First-principles data

Formula & Case & Functional & Remark & Log10 of an upper bound on the high-pressure rate constant in s⁻¹ (200 °C) & Log10 of an upper bound on the high-pressure rate constant in s⁻¹ (300 °C) & Log10 of an upper bound on the high-pressure rate constant in s⁻¹ (400 °C) \\
\hline
gas-phase reaction Mo(iPrCp)2H2 → Mo(iPrCp)2H + H & - & a collision-limit estimate on PBE0-D3(BJ) & not checked against measurements & -12.6 & -7.5 & -3.8 \\
gas-phase reaction SiCl3(dmae) → SiCl3 + dmae & dmae: 2-dimethylaminoethoxo & a collision-limit estimate on PBE0-D3(BJ) & not checked against measurements & -29.6 & -20.8 & -14.6 \\
gas-phase reaction [Ir(CO)4]2 → 2 Ir(CO)4 & - & a collision-limit estimate on CCSD(T)//PBE0-D3(BJ) & not checked against measurements; the dimer is a loose pair & -2.2 & 1.7 & 4.4 \\
the gas-phase reaction SnH3(OiPr) → SnH3 + OiPr & - & a collision-limit estimate on ωB97M(2)//PBE0-D3(BJ) & not checked against measurements & -18.6 & -12.1 & -7.6 \\
the gas-phase reaction CoCl2(OH2) → CoCl2 + H2O & - & a collision-limit estimate on CCSD(T)//PBE0-D3(BJ) & not checked against measurements & 8.2 & 9.5 & 10.4 \\
gas-phase reaction PtF2 → PtF + F & - & a collision-limit estimate on CCSD(T)//PBE0-D3(BJ) & not checked against measurements; spin-orbit coupling is treated only roughly & -30.4 & -22.1 & -16.3 \\
gas-phase reaction ReCp(C2H4)(CO)2 → ReCp(C2H4)(CO) + CO & - & a collision-limit estimate on r2SCAN-D4//PBE0-D3(BJ) & not checked against measurements & -11.6 & -6.4 & -2.8 \\
gas-phase reaction GaH2(NCO) → GaH2 + NCO & - & a collision-limit estimate on PBE0-D3(BJ) & not checked against measurements & -30.6 & -22.2 & -16.3 \\
gas-phase reaction Si(NMe2)4 → Si(NMe2)3 + NMe2 & - & a collision-limit estimate on CCSD(T)//PBE0-D3(BJ) & not checked against measurements & -24.5 & -16.5 & -10.9 \\
the gas-phase reaction Hf(MeCp)(NH2)3 → Hf(MeCp)(NH2)2 + NH2 & - & a collision-limit estimate on ωB97M-V//PBE0-D3(BJ) & not checked against measurements & -28.3 & -20.1 & -14.4 \\
gas-phase reaction Ag(dmamp) → Ag + dmamp & dmamp: 1-dimethylamino-2-methyl-2-propoxo & a collision-limit estimate on CCSD(T)//PBE0-D3(BJ) & not checked against measurements; the program warned about an electronic state & -9.0 & -4.4 & -1.2 \\
gas-phase reaction TeCl → Te + Cl & - & a collision-limit estimate on r2SCAN-D4//PBE0-D3(BJ) & not checked against measurements; spin-orbit coupling is treated only roughly & -14.8 & -9.7 & -6.0 \\
the gas-phase reaction [LaCl3]2 → 2 LaCl3 & - & a collision-limit estimate on ωB97M(2)//PBE0-D3(BJ) & not checked against measurements & -3.3 & 0.7 & 3.4 \\
gas-phase reaction MoCl3(NMe2)2 → MoCl2(NMe2)2 + Cl & - & a collision-limit estimate on r2SCAN-D4//PBE0-D3(BJ) & not checked against measurements; a ground state's spin is unsure; the program warned about an electronic state & -18.6 & -12.6 & -8.3 \\
gas-phase reaction HfCl3(OPh) → HfCl3 + OPh & - & a collision-limit estimate on r2SCAN-D4//PBE0-D3(BJ) & not checked against measurements & -28.3 & -20.1 & -14.4 \\
gas-phase reaction LaCl → La + Cl & - & a collision-limit estimate on ωB97M-V//PBE0-D3(BJ) & not checked against measurements; spin-contaminated; a ground state's spin is unsure; spin-orbit coupling is treated only roughly & -41.0 & -31.3 & -24.5 \\
gas-phase reaction GaBr3(SMe2) → GaBr3 + Me2S & - & a collision-limit estimate on r2SCAN-D4//PBE0-D3(BJ) & not checked against measurements & 6.2 & 8.3 & 9.8 \\
the gas-phase reaction In(SH)3 → In(SH)2 + SH & - & a collision-limit estimate on PBE0-D3(BJ) & not checked against measurements & -14.5 & -8.8 & -4.8 \\
the gas-phase reaction CF2Cl2 → CF2Cl + Cl & - & a collision-limit estimate on ωB97M(2)//PBE0-D3(BJ) & not checked against measurements & -19.8 & -13.3 & -8.7 \\
gas-phase reaction ZrCp(OH)3 → ZrCp(OH)2 + OH & - & a collision-limit estimate on PBE0-D3(BJ) & not checked against measurements & -36.1 & -27.1 & -20.7 \\
gas-phase reaction PMe2F → PMe2 + F & - & a collision-limit estimate on r2SCAN-D4//PBE0-D3(BJ) & not checked against measurements & -36.6 & -27.2 & -20.6 \\
gas-phase reaction B(vinyl)3 → B(vinyl)2 + vinyl & - & a collision-limit estimate on ωB97M(2)//PBE0-D3(BJ) & not checked against measurements & -31.2 & -22.2 & -15.9 \\
the gas-phase reaction [Zn(OSiMe3)2]2 → 2 Zn(OSiMe3)2 & - & a collision-limit estimate on ωB97M-V//PBE0-D3(BJ) & not checked against measurements & 3.4 & 6.7 & 9.0 \\
gas-phase reaction NbCl3 → NbCl2 + Cl & - & a collision-limit estimate on r2SCAN-D4//PBE0-D3(BJ) & not checked against measurements & -31.0 & -22.8 & -17.0 \\